First-principles data

crystal  space group  case  method  remark  result  experiment
InSbTe3  R3m  sheet, 1 layer  LDA  doubtful  electron affinity 4.78 eV  -
(100) Hf4N3 surface  I4/mmm  6.8 Å film  GGA-PBE  -  surface energy 1.55 J/m2  -
Sn3ZrS4Se4  P3m1  -  HSE  -  calculated widest gap near the Fermi level 0.837 eV; calculated gap between filled and empty levels 0.837 eV  -
(100) Sn4CuAu3 surface  C2/m  10.8 Å film  GGA-PBEsol  -  mean distance to the nearest neighbour 2.645 Å; distance between the film's outermost nuclei 10.23 Å; shortest distance between two atoms 2.572 Å  -
ZnSb2O4  P42/mbc  Cd substituting for Zn, 1 in 4  MACE-MPA-0 (machine-learned potential)  -  substitution energy 0.81 eV  -
(001) WCoP surface  Pnma  6.7 Å film  PET-OMAD-S (machine-learned potential)  -  surface energy 2.66 J/m2  -
B20 CoSi  P213  Mn substituting for Co, 1 in 16  MACE-MPA-0 (machine-learned potential)  -  substitution energy 0.30 eV  -
(11-20) AlSc3N4 surface  R-3m  7.8 Å film  GGA-PBEsol  -  surface energy 2.91 J/m2  -
(110) chalcopyrite cadmium tin arsenide surface  -  8.6 Å film  GGA-PBEsol  -  electron affinity 4.35 eV  CdSnAs2 (I-42d): electron affinity 4.9 eV
MnVB2  Amm2  -  MACE-MPA-0 (machine-learned potential)  -  lowest optical phonon at the zone centre (negative if imaginary) 189.4 cm⁻¹  -
zinc metavanadate  C2  neutral vanadium-on-zinc antisite defect, 36-atom cell, from the pure elements  AM05  doubtful: it includes the strain energy of another functional's geometry  formation energy -1.76 eV  -
(11-20) wurtzite aluminum antimonide surface  -  10.9 Å film  GGA-PBEsol  -  electron affinity 3.94 eV  AlSb (cubic, F-43m): electron affinity 3.6 eV
GaIn2Te2Se  P3m1  Te_Ga^{×}, 24-atom cell  LDA  -  density of states within about 0.4 eV of the Fermi level 0.434 states/eV per atom  -
ScHfSi  P63/mmc  (11-20) surface, 4.7 Å film  optB88-vdW  -  calculated band gap 0.00 eV  -
MnP-type NiSi  Pnma  (110) surface, 7.0 Å film  r2SCAN+rVV10  -  surface energy 2.36 J/m2  -
Al4AsSb3  Cm  -  GGA-PBEsol  -  longitudinal speed of sound in a polycrystal 4.886 km/s; transverse speed of sound in a polycrystal 2.732 km/s; elastic Debye temperature 299.5 K  -